DFT results

HSE06 run on bixbyite In2O3 (space group Ia-3), interstitial Ag (remark: a lower state may be missing; a charge may not be stable; the carriers may be the host's own; this method missed its lab check) finished: highest thermodynamically stable charge state = 3 e
r²SCAN with HSE06 band edges run on ZnInGaO4 (space group R3m), B on In's site (remark: the carriers may be the host's own; a charge may not be stable; a further charge may be stable) finished: highest thermodynamically stable charge state = 2 e
r²SCAN with HSE06 band edges run on InAl7N8 (space group Cm), Be on In's site, an ordered alloy (remark: a further charge may be stable; this method missed its lab check) finished: highest thermodynamically stable charge state = 0.00 e, minimum stable charge state = -1 e
r²SCAN with HSE06 band edges run on 4H-SiC, Ti_C, Wyckoff 2b site, 4-fold coordinated by Si, mean neighbour distance 1.88 Å (remark: a charge may not be stable; this method missed its lab check) finished: highest thermodynamically stable charge state = 3 e, minimum stable charge state = -1 e
HSE06 run on Si, Ni_Si (remark: a further charge may be stable; this method missed its lab check) finished: highest thermodynamically stable charge state = 0.00 e, minimum stable charge state = -1 e
HSE06 run on CuAu-I Ga₀.₅Al₀.₅As, Cr_Ga, atomically ordered alloy (remark: this method missed its lab check) finished: highest thermodynamically stable charge state = 1 e
DD-RSH-CAM run on monoclinic ordered Hf₀.₅Zr₀.₅O₂ (space group P2₁, No. 4), Bi_Zr, atomically ordered alloy (remark: this method missed its lab check) finished: highest thermodynamically stable charge state = 1 e, minimum stable charge state = -1 e
HSE06 run on 2H-MoSe₂, Re_Mo finished: highest thermodynamically stable charge state = 1 e